DFT results

## NbMo3S8 [P-6m2], neutral Mo vacancy (site 1 of 2), 36-atom cell
PBE+D3(BJ) results
average outward movement of the atoms coordinating the defect site: 0.061 Å
largest atomic shift in the host crystal: 0.113 Å

## AgSn2 [Fm-3m], neutral Sn vacancy, 24-atom cell
GGA-PBE results
average outward movement of the atoms coordinating the defect site: -0.009 Å
largest atomic shift in the host crystal: 0.103 Å

## TaNbN2 [P-6m2], neutral Nb vacancy, 36-atom cell
LDA results
average outward movement of the atoms coordinating the defect site: 0.104 Å
largest atomic shift in the host crystal: 0.155 Å

## alpha-Ta2C, neutral carbon vacancy (V_C), 27-atom simulation cell
r²SCAN results
average outward movement of the atoms coordinating the defect site: 0.039 Å
largest atomic shift in the host crystal: 0.039 Å

## Ge9Si [Cm], neutral Ge vacancy (site 5 of 9), 30-atom cell
r²SCAN results
average outward movement of the atoms coordinating the defect site: -0.311 Å
largest atomic shift in the host crystal: 0.424 Å

## As1 Ga1 In3 P3 [R3m, #160], neutral arsenic vacancy (V_As), 32-atom simulation cell
GGA-PBEsol results
average outward movement of the atoms coordinating the defect site: -0.218 Å
largest atomic shift in the host crystal: 0.304 Å

## Ge2 Si5 [C2/m, #12], neutral germanium vacancy (V_Ge) (next to 1 Ge and 3 Si), 42-atom simulation cell
GGA-PBEsol results
average outward movement of the atoms coordinating the defect site: -0.387 Å
largest atomic shift in the host crystal: 0.601 Å

## stannite-type Cu2ZnGeS4, neutral sulfur vacancy (V_S), 32-atom simulation cell
GGA-PBEsol results
average outward movement of the atoms coordinating the defect site: 0.307 Å
largest atomic shift in the host crystal: 0.717 Å